Computed values

With RPBE//rev-vdW-DF2, we obtain for the reaction IrO(Cp)* → IrO* + (Cp)* on Ir(211) (remark: no saddle, as the path falls straight to the products) an energy barrier of the proposed pathway from the adsorbed reactant of 0.02 eV. Calculations on the reaction Zn(C2H5)(hfac)* → Zn(hfac)* + C2H5* on Ru(0001) (hfac: hexafluoroacetylacetonate) with RPBE//rev-vdW-DF2 (remark: no saddle, as the path falls straight to the products) yield an energy barrier of the proposed pathway from the adsorbed reactant of 0.54 eV and an E_max of the proposed path vs. gas-phase reactant of 0.41 eV. With RPBE//rev-vdW-DF2, we obtain for the surface reaction MoO₂Cl₂(a) → MoO₂Cl(a) + Cl(a) on the Si termination of tetragonal MoSi₂(112) in the presence of 8.1 preadsorbed Cl atoms per nm² (surface cell area 1.24 nm²) (remark: the surface itself rearranges; the layer rearranges into a higher form than its reference, and a lower one may exist; it may split as it lands; the layer has a lower arrangement that the search missed; may include a further rebuilding of the surface; no saddle was found on the path; the reactant is unbound in this method, so this means little) an energy barrier of the proposed pathway from the adsorbed reactant of 0.54 eV. With RPBE//rev-vdW-DF2, we obtain for the reaction Mo((CH3)3CN)* → Mo* + (CH3)3CN* on Mo(110) precovered with 10.7 O per nm² (surface cell area 1.12 nm²) (remark: the layer rearranges into a higher form than its reference, and a lower one may exist; the layer has a lower arrangement that the search missed; no saddle, and the path may rise further) an energy barrier of the proposed pathway from the adsorbed reactant of 0.52 eV.